Simulation summary

## tetragonal bismuth scandate [P4mm, No. 99], at p = 2 GPa
rev-vdW-DF2 results
lattice constant a: 3.829 Å
c: 4.830 Å
ρ_calc: 7.081 g cm⁻³
avg. NN distance r_NN: 2.062 Å
mean Sc-site bond distance (CN = 5): 2.028 Å

## dolomite-type BaB2TiO6 [R-3, No. 148]
WC results
calculated direct gap E_g,dir: 2.573 eV

## rhombohedral MgZnHf2O6 [R3, No. 146]
GW (G0W0@PBEsol) results
calculated E_gap: 6.38 eV

## rhombohedral Li2TaNbO6 [R-3, No. 148]
LDA results
remark: doubtful
hole effective mass (harmonic mean over directions): 1.608 m_e

## AlBN2 [R3m], -1% biaxial strain in the (0001) plane
r2SCAN results
E_strain: 3.493 meV/atom
average in-plane normal stress (+ tensile, − compressive): -6.382 GPa

## monoclinic W2Mo2SeTe7 [Pm, No. 6], under +6.75% shear between [010] and [001]
r2SCAN+rVV10 results
density of states within about 0.4 eV of the Fermi energy: 0.252 states/eV per atom
E_strain: 6.695 meV/atom
shear stress: 1.022 GPa

## monoclinic Zn6S5Te [Cm, No. 8], -2% [100] uniaxial strain
PET-OMAD-S (machine-learned potential) results
mean atomic volume: 20.4 Å^3/atom

## hexagonal nickel(II) telluride [P6_3/mmc, No. 194], at the lattice parameters of CrTe
vdW-DF-C09 results
remark: without LO-TO splitting
maximum zone-center phonon frequency (no LO-TO splitting): 128 cm-1

## Sn3Se4S2, free-standing 2D crystal, uniaxial strain ε_yy = -2%, y in-plane and ⊥ shortest lattice vector
HSE06@PBE results
electron affinity (EA): 5.03 eV

## trigonal CdHgS2 [P3m1, No. 156], +1% [0001] uniaxial strain
Stillinger-Weber (force field) results
E_strain: 0.735 meV/atom
tension-positive uniaxial stress: 0.946 GPa

## trigonal B2AlP2As [P3m1, No. 156], +2.4% strain along the [0001] axis, no transverse cell relaxation
PBE+D3 results
E_strain: 7.838 meV/atom
tension-positive uniaxial stress: 6.747 GPa

## Pb2ZrSnO6 [R3m]
mBJ results
CBM effective mass: 0.41 m_e

## trigonal Hf3ZrS4Se4 [P3m1, No. 156]
PBE+D3(BJ) results
lattice constant a: 7.329 Å
c: 5.914 Å
ρ_calc: 6.463 g cm⁻³
avg. NN distance r_NN: 2.580 Å
minimum first-shell coordination distance d_min of Hf: 2.532 Å
largest Hf–ligand distance in the first coordination shell: 2.671 Å

## orthorhombic Sr4ZrTi3O12 [Pmmm, No. 47], at p = 4 GPa
PBEsol results
hole effective mass (harmonic mean over directions): 1.238 m_e

## trigonal Zn2PCl [P3m1, No. 156]
LDA results
mean atomic volume: 20.9 Å^3/atom

## La2O3 [P6/mmm], started as P321
PBEsol results
ρ_calc: 4.843 g cm⁻³
avg. NN distance r_NN: 2.439 Å
lattice constant a: 6.299 Å
c: 3.251 Å
shortest distance between lanthanum and a neighbouring atom: 2.439 Å
measured: La2O3 (P-3m1): density = 6500 kg/m³